Computed values

Ni$_{8}$Zn (I4/mmm); r2SCAN; average interband ε₂ between 800 and 2500 nm 41
Bi$_{3}$Te$_{4}$ (C2/m); r²SCAN+rVV10; average interband ε₂ between 800 and 2500 nm 12
PdPt$_{9}$Zn$_{2}$ (P4/mmm); r2SCAN; average interband ε₂ between 800 and 2500 nm 74
Pd$_{4}$SbAs (Cmc2$_{1}$); r2SCAN; average interband ε₂ between 800 and 2500 nm 46
Ta$_{5}$NbRu$_{4}$ (C2/m); r2SCAN; average interband ε₂ between 800 and 2500 nm 46
La$_{5}$SbS$_{4}$ (Immm); r²SCAN+rVV10; average interband ε₂ between 800 and 2500 nm 8.1
Y2RhPt (Amm2); r2SCAN; average interband ε₂ between 800 and 2500 nm 25
Mg$_{4}$Ni$_{3}$Rh (R-3m); r2SCAN; average interband ε₂ between 800 and 2500 nm 41
BaLaAl$_{2}$Ge (Cmcm); r2SCAN; average interband ε₂ between 800 and 2500 nm 19
Ti$_{4}$CrGa$_{3}$ (I4/mmm); r2SCAN; average interband ε₂ between 800 and 2500 nm 28
Sc3HfNi2 (Pmc21); r2SCAN; average interband ε₂ between 800 and 2500 nm 28
HfWAl$_{6}$ (P4/mmm); r2SCAN; average interband ε₂ between 800 and 2500 nm 20
Ba$_{2}$ZnInN (P2$_{1}$/m); r²SCAN+rVV10; average interband ε₂ between 800 and 2500 nm 15
LaCuAl$_{4}$Ge$_{2}$ (R-3m); r2SCAN; average interband ε₂ between 800 and 2500 nm 17
ZrCo$_{2}$Ga$_{5}$ (I4/mmm); r2SCAN; average interband ε₂ between 800 and 2500 nm 30
CaCrNiP$_{2}$ (I-4m2); r2SCAN; average interband ε₂ between 800 and 2500 nm 20
Y$_{6}$Sn$_{2}$BiSe$_{3}$ (C2/m); r²SCAN+rVV10; average interband ε₂ between 800 and 2500 nm 9.1
Ir$_{6}$Zn$_{5}$Si (Immm); r2SCAN; average interband ε₂ between 800 and 2500 nm 18
RhAuGe$_{2}$ (R-3m); r2SCAN; average interband ε₂ between 800 and 2500 nm 24
BaFe$_{2}$Ga$_{9}$ (P6/mmm); r2SCAN; average interband ε₂ between 800 and 2500 nm 31
WFeNi$_{2}$ (I4/mmm); r2SCAN; average interband ε₂ between 800 and 2500 nm 37
Y$_{2}$Al$_{2}$GeSi (Amm2); r2SCAN; average interband ε₂ between 800 and 2500 nm 24
BaAu$_{2}$BiSb (P4/nmm); r²SCAN+rVV10; average interband ε₂ between 800 and 2500 nm 19
La$_{3}$Ir$_{2}$Sn$_{4}$ (C2/m); r2SCAN; average interband ε₂ between 800 and 2500 nm 28